Calculated properties

At the r2SCAN level, YGG (Y3Ga5O12) shows an incompressibility of 176 GPa. When it is measured, the bulk modulus is 175 GPa (garnet, single crystal, from measured elastic constants, Brillouin scattering).